We ran RPBE on Ru_Si at the CoSi2(111)/Ti(0001) coincidence interface (Si-terminated CoSi2) (one solute atom per 0.86 nm², matched at 7:12 surface cells, rotated by 10.9°, Ti strained by -2.2% and -2.2%) (remark: the same calculation in r2SCAN missed its lab check; an idealized interface, with no sites tried inside the Ti; the partner has distorted; a lower, rearranged form isn't counted; the interface was relaxed in a higher electronic state; the conductor would break within itself first) and found that its solute-induced change in the work of separation per solute atom in the Rice-Wang model, solute on the CoSi2 side after fracture (negative = embrittling) is -0.69 eV. We ran r2SCAN meta-GGA on the F-43m ZnSe host with phosphorus incorporated at 1.56% of the selenium lattice positions (3.4×10²⁰ cm⁻³) (periodic array of neutral dopants, at the undoped r2SCAN lattice, no spin-orbit coupling) (remark: not checked against measurements) and found that its depth of E_F below the valence-band edge for rigid undoped-host bands with the same hole count is 0.091 eV and its g(E_F) of the undoped host in the rigid-band model at equal hole concentration is 5.7e+21 per eV per cm³. When the second activated complex formed as water breaks the Ge–Si bond of Ge(SiH3)(OH)2-SiH3 (a cluster mimicking SiGe) in an aqueous medium (6 further explicit waters, in pure water, direct path with no adduct; at this point: 2 H transfers) is calculated with B3LYP-D4/C-PCM, the length of the Ge–Si bond to the leaving group is 4.260 Å and the magnitude of the imaginary wavenumber is 546 cm-1. When bulk diffusion of Th in Ir is calculated with DFT (PBEsol) (remark: the same calculation in r2SCAN missed its lab check), the energy of substitutional Th above the most favourable Th configuration there is 0.00 eV and the energy of the Th–vacancy pair on the Ir lattice sites above the Th ground-state configuration there is 0.73 eV. We ran r2SCAN meta-GGA on N on O's site with added H near the interface of amorphous Al2O3 on β-Ga2O3(-201) (5.9 Å into the β-Ga2O3 from interface 1) (remark: one site in one model; its depth differs with its charge; the same calculation in HSE06 missed its lab check) and found that its (+1/0) defect level above E_V of β-Ga2O3 is 0.52 eV. When Sb_Cu in Cu (copper) (Fm-3m) is calculated with r2SCAN meta-GGA, the net Bader charge of antimony is 0.12 e, the magnetic moment on the Sb atom is 0 Bohr magnetons, the defect relaxation volume is 11.7 Å³ and the shortest antimony-copper distance is 2.62 Å. We ran HSE06 ΔSCF on a Si atom (bonded to 1 H at 1.47 Å and 3 O at 1.63 to 1.65 Å; 1.6 Å from the defect's centre; 2.6 Å into the amorphous SiO2 from the interface) at an O dangling bond (backed by one Si) (charge 0; spin moment 1 μB; 4.2 Å into the amorphous SiO2 from the interface) in a stack of SiO2-on-silicon system with (111) substrate orientation (remark: atoms' shifts narrowly missed their lab check; one small model of the interface; the mean of any spin-split line; atoms move off their sites; the defect has rebonded away from its first site; the frozen core made Si's shifts 12% too large in test molecules; includes this model's interface dipole) and found that its Si 2p BE shift (zero at the mean line inside defect-free Si) is 3.48 eV. We ran r2SCAN meta-GGA on a Ga atom (bonded to 4 O at 1.81 to 1.88 Å) in amorphous InGaZnO_x (In/Ga/Zn molar ratio 1/4/1) (defect-free, quenched sample 3) (remark: such values missed their lab check; a learned potential made the glass; the sign means little, as η is near 1) and found that its ⁷¹Ga quadrupole coupling C_Q (eQV_zz/h) is 14.9 MHz and its EFG asymmetry parameter η is 0.94. We ran r²SCAN+rVV10 on a vacuum-separated Hf0.5Zr0.5O2 (-111) slab containing 6 cation layers and constructed from the monoclinic structure (space group P21/c) (Hf and Zr in alternate planes, with 2 H2O taken up on each face, doped with 1 La for Hf and 1 interstitial H per 44 Å² cell, dopants in the outermost cation layer at the face with the higher vacuum level before doping) (remark: not checked against measurements) and found that its average effective coordination number of La is 5.9, its average bond length d_avg at the La site is 2.437 Å, its ⟨q_Bader⟩ of La is 2.21 e, its d_min(La–H) is 2.54 Å and its mean change of the bond vectors well away from the dopants is 0.00 Å. We ran HSE06 ΔSCF on r²SCAN+rVV10 geometries on a C atom (in C13H17HfO; bonded to H, 2 C and Hf; one of 8 alike) of the adsorbed product of the step O-H* + Hf(MeCp)2Me(OMe) → O-Hf(MeCp)2(OMe)* + CH4 on α-cristobalite SiO2(101) with 4.9 single silanols per nm² (coverage 0.61 per nm²) (remark: not checked against measurements; the product may have lower forms) and found that its core-level C 1s binding-energy shift (relative to C bonded to H, 2 C and Hf in gaseous Hf(MeCp)2Me(OMe), a mean over 4 such atoms) is 0.36 eV. We ran LAK on r²SCAN geometries on an In atom (neighbours O at 1.99, 2.20, 2.21 and 2.59 Å; H at 2.07 Å; nearest metal Ga at 3.02 Å; 1.75 Å from the defect) with the most spin in its sphere at an O vacancy holding one H (charge 0; as H on metal; the missing O was bonded to 2 In and 2 Ga; nearest metals In at 1.8 Å, Ga at 2.1 Å, In at 2.5 Å, Ga at 2.9 Å and In at 3.0 Å) in amorphous ternary oxide containing indium and gallium in a mole ratio of 2 to 1 (remark: a learned potential made the glass; it may ionize in a larger cell; this form is never the stable one in HSE06) and found that its s contribution to the local spin moment in the PAW sphere is 0.106 electrons, its p-orbital spin population in the atom's PAW sphere is 0.078 electrons and its atomic d spin population ρ_d within the PAW radius is 0.006 electrons. When an O atom (bonded to 1 In and 2 Ga; 3.70 Å from the defect) at interstitial H (charge -1; as H on metal; nearest metals In at 1.8 Å, Ga at 2.9 Å, Ga at 3.0 Å, Ga at 3.2 Å and Ga at 3.3 Å) in amorphous ternary oxide containing indium and gallium in a mole ratio of 1 to 1 is calculated with r2SCAN meta-GGA (remark: not checked against measurements; a learned potential made the glass; usually not the lowest form at this charge; without the cell's charged background, about 0.2 eV higher per unit of positive charge; with the core hole its sign may differ), the ΔE_B(O 1s, initial state) with respect to the pristine-film O average is -0.79 eV and the O 1s binding energy shift in the initial-state approximation, relative to the same atom without the defect is -0.14 eV. When Si–O bond cleavage by H3PO4 in the low-k organosilicate cluster model Si(CH3)(OH)2-OSiH3 in aqueous solution (6 further explicit waters, etchant at 1 mol/L, associative path) is calculated with ωB97M-V/SMD//B3LYP-D4 (remark: this method missed its lab check), the gas-phase electronic contribution to the activation free energy at 25 °C is -18.0 kJ mol⁻¹, the implicit solvation contribution to the free energy barrier at 25 °C is 22.7 kJ mol⁻¹, the ZPE correction to the activation free energy at 25 °C is 6.2 kJ mol⁻¹, the thermal enthalpy part of the Gibbs energy barrier at 25 °C is -2.6 kJ mol⁻¹ and the entropy term (-TΔS) of the free energy barrier at 25 °C is 61.3 kJ mol⁻¹. We ran TASK on r²SCAN+rVV10 geometries on the short-circuited Ru(0001)/Pca2_1-ZrO2(111)/Ru(0001) heterostructure (6 cation planes thick, hcp Ru strained to fit the film, abrupt single-domain model, polarization counted from cubic fluorite, with 1 O added for each outermost cation at its top interface, polarized away from the top interface) (remark: not checked against measurements) and found that its top-interface n-type SBH change from its stoichiometric value is 0.99 eV. When the ligand transfer F* + B(CH3)3 → CH3* + BF(CH3)2, which hands CH3 to a top Zr atom (originally bonded to 6 F) on β-ZrF4(100) (1.54 nm² cell) is calculated with r²SCAN+rVV10 (remark: this method missed its lab check on barriers; a lower path may exist), the energy barrier from the adsorbed state is 0.44 eV, the transition-state energy relative to the separated reactants is 0.10 eV, the barrier for the reverse step, starting from the adsorbed products is 0.21 eV and the effective activation energy E_a,eff (largest uphill climb from any state to a later one, desorption included) is 1.11 eV. We ran HSE06 hybrid DFT on P on Si's site next to S on C's site in 4H-SiC (P63mc) (in its lowest form at each charge) (remark: the pair may not be bound; not checked against measurements) and found that its (+/2+) double donor level above the valence band is 1.34 eV, its pressure coefficient of the (+2/+1) charge transition level with respect to the valence band edge is 6 meV/GPa and its d[E_C − ε(+2/+1)]/dP is -3 meV/GPa. We ran r²SCAN with a full core hole on an O atom (of a hydroxyl; neighbours Zn at 2.05 Å (which has 4 O), In at 2.20 Å (6 O), In at 2.50 Å (6 O); H at 0.970 Å; 0.97 Å from the defect) at interstitial H (charge +1; as a hydroxyl; nearest metals Zn at 2.4 Å, In at 2.5 Å, Zn at 2.7 Å, In at 2.7 Å and Ga at 3.0 Å) in amorphous In-Ga-Zn oxide (In:Ga:Zn = 2:1:3) (remark: such values missed their lab check; a learned potential made the glass; includes a lasting rearrangement of the glass) and found that its O K-edge onset energy relative to that of the same atom in the defect-free cell is 1.55 eV and its centre-of-gravity shift of the O K-edge absorption spectrum with respect to the same atom in the defect-free cell is 0.62 eV. When an In atom (bonded to 6 O at 2.08 to 2.33 Å) in amorphous In-Zn oxide (In:Zn = 5:1) (defect-free, quenched sample 4) is calculated with r2SCAN meta-GGA (remark: such values missed their lab check, which had only other elements; a learned potential made the glass; the sign means little, as η is near 1), the quadrupole coupling constant C_Q of ¹¹⁵In is -242 MHz and the EFG asymmetry parameter η is 0.94. We ran HISS on a C dangling bond (three Si back bonds) near the interface of SiO2 with the polar faces of 4H-SiC (0.8 Å into the 4H-SiC from interface 2, the C face, (000-1), of 4H-SiC against SiO2, total charge 0, reaction: C• + H2S → C-SH + H) (remark: one path at one site in one model; the bonds that change differ from those named; not checked against measurements) and found that its initial-state energy on the reaction path, measured from the bare neutral dangling bond and isolated H2S is 0.43 eV and its transition-state energy relative to the isolated neutral dangling bond and gas-phase H2S is 2.76 eV. We ran rev-vdW-DF2 on SiH4* → SiH3* + H* on Si-terminated CoSi2(111) with 2.7 Cp nm⁻² preadsorbed (1.49 nm² cell) (remark: not checked against measurements; the search may have missed a lower arrangement of the layer) and found that its ΔE_rxn (species adsorbed separately) is -0.68 eV. We ran r2SCAN meta-GGA on an O atom (bonded to 2 In and 2 Zn; 3.34 Å from the defect) at an O vacancy with one H 3.0 Å away (charge -1; as H on metal; the missing O was bonded to 1 Ga and 2 Zn; the metals nearest to the vacant site are Ga at 1.6 Å, Zn at 1.7 Å, Zn at 2.0 Å, Zn at 3.0 Å and Zn at 3.2 Å) in amorphous InGaZnO_x (In/Ga/Zn molar ratio 5/1/3) (remark: not checked against measurements; a learned potential made the glass; it may ionize in a larger cell; metals trap two of the electrons, and in HSE06 such forms are almost never as stable as charge +1; without the cell's charged background, about 0.2 eV higher per unit of positive charge; with the core hole its sign may differ) and found that its ΔE_B(O 1s, initial state) with respect to the pristine-film O average is -0.12 eV and its O 1s binding energy shift in the initial-state approximation, relative to the same atom without the defect is -0.14 eV. We ran transition-state theory on RPBE//r²SCAN+rVV10 on the reaction O-AlMe(OiPr)* + H2O → O-Al(OH)(OiPr)* + CH4 (co-reactant's ligand exchange; following O-H* + AlMe2(OiPr) → O-AlMe(OiPr)* + CH4; the grafted Al is bonded to one O and one OH of the surface) on amorphous Ta2O5 with 4.7 OH per nm² (1.27 nm² cell) (remark: r2SCAN+rVV10 missed its lab check on barriers; one patch of a glass that a learned potential made) and found that its log10 of the rate coefficient in s⁻¹ for crossing the barrier out of the adsorbed state at 300 °C is 6.1 and its log10 of the rate coefficient in s⁻¹ for crossing the barrier out of the adsorbed state at 400 °C is 7.1. We ran HISS on a missing oxygen atom with 2 added hydrogen atoms near the Ge(001)/GeO2 interface (0.4 Å into the amorphous GeO2 from interface 1) (remark: one site in one model; one charge is only metastable; the same calculation in HSE06 missed its lab check) and found that its thermodynamic charge-state transition energy (+1/0) from the top of the germanium valence band is -0.46 eV. We ran r2SCAN meta-GGA on palladium hopping between interstitial positions in W2N (ditungsten nitride) (I41/amd) and found that its Bader charge on Pd at the saddle point is -0.72 e, its Pd magnetic moment at the saddle point is 0 Bohr magnetons, its V_rel (saddle point) is 28.8 Å³, its minimum Pd-W distance at the transition state is 2.25 Å and its minimum Pd-N distance at the transition state is 2.45 Å. When a Zn atom (bonded to 4 O at 1.87 to 2.02 Å) in amorphous In-Ga-Zn oxide (In:Ga:Zn = 1:2:1) (defect-free, quenched sample 8) is calculated with HSE06 on r²SCAN geometries (remark: such values missed their lab check; a learned potential made the glass), the C_Q(⁶⁷Zn) is -23.4 MHz. When Sc on Al's site next to Zr on Al's site in wurtzite AlN (P63mc) (charge -1, spin 1, about Cs symmetry, nucleus: Al with 4 N at 1.84 to 1.90 Å, 3.19 Å from the atom with the most spin, mean of 2 alike) is calculated with HSE06 hybrid DFT (remark: the isotropic part lacks core polarization), the isotropic hyperfine parameter a for ²⁷Al is 3.10 MHz and the ²⁷Al dipolar hyperfine coupling b (A_∥ = a_iso + 2b) is 0.41 MHz. We ran ωB97M-V/SMD//B3LYP-D4 on the aqueous cleavage of the B-N bond of B(NH2)(OH)-NHB(NH2)2 (a cluster model of boron nitride) by water (3 further explicit waters, in pure water, associative path) (remark: this method missed its lab check; the change with temperature is unreliable) and found that its Gibbs energy of activation at 80 °C taken as the largest increase from the reactants or any preceding minimum is 96.7 kJ mol⁻¹, its per-bond log10 TST rate (rate in s⁻¹) in water alone at T = 80 °C is -1.4, its Gibbs energy of activation at 160 °C taken as the largest increase from the reactants or any preceding minimum is 112.7 kJ mol⁻¹ and its per-bond log10 TST rate (rate in s⁻¹) in water alone at T = 160 °C is -0.6. We ran HSE06 on r²SCAN geometries on cubic BN (F-43m) containing 1.3×10²¹ cm⁻³ substitutional Be on B sites (1.56% site fraction) (periodic array of neutral dopants, at the undoped r2SCAN lattice, no spin-orbit coupling) (remark: this method missed its lab check) and found that its computed bandgap shift of the undoped host with the same number of holes and a uniform compensating background is -0.023 eV, its Drude effective mass of the pure host with as many valence-band holes on a homogeneous negative background is 0.670 m_e and its ħω_p (unscreened, undoped host with jellium background, equal hole density) is 1.65 eV. We ran TASK on O interstitial near the amorphous HfO2/amorphous InGa3Zn2O8 interface (5.9 Å into the amorphous InGa3Zn2O8 from interface 1, bonded to 1 Ga + 1 O + 1 Zn at charge 0, bonded to 3 Ga at charge -2) (remark: one site in one model; the glass itself may hold the carrier; includes a wider rearrangement of the stack; not converged with the cell's size; its depth differs with its charge; the same calculation in HSE06 missed its lab check) and found that its trap energy E_T − E_V for the 0/-2 transition, with respect to the a-InGa3Zn2O8 valence band is 0.81 eV. We ran r²SCAN+rVV10 on the band of the skeletal bend at Si bonded to C, two Cl and two O (one mode per cell) at the reacting site after the step O-H* + Si(nPr)Cl3 → O-Si(nPr)Cl2* + HCl on hydroxylated monoclinic HfO2(-111) slab carrying 2.3 bridging and 2.3 terminal OH groups per square nanometer (1.3 nm² cell) (remark: the product may have lower forms) and found that its proportion of the band due to the named motion is 40 %. When substitutional potassium in titanium (P63/mmc, #194) is calculated with r2SCAN meta-GGA, the magnetic moment on the K atom is 0.01 Bohr magnetons, the defect relaxation volume is 13.4 Å³ and the shortest potassium-titanium distance is 3.01 Å. We ran rev-vdW-DF2 with HSE06 band edges on Er_Si in ZrSiO4 (zirconium silicate) (I41/amd) (with the pure elements as reservoirs) (remark: not converged with the cell's size; the guest's 4f shell is frozen; not checked against measurements) and found that its formation energy for E_F in the middle of the band gap is 2.94 eV and its energetically most favorable charge state, Fermi level halfway between VBM and CBM is -1 e.